AlSnO₃ (P3̄1m, No. 162) / r2SCAN shifted to the HSE06 gap / n⊥c (λ = 589 nm): 1.87 / refractive index nc at 589 nm: 2.08